DFT results

MgCdZn₂O₄ (Pmm2), biaxially strained by -2% in the (100) plane by r²SCAN (remark: doubtful) → hole effective mass mh* harmonically averaged over directions 0.748 m_e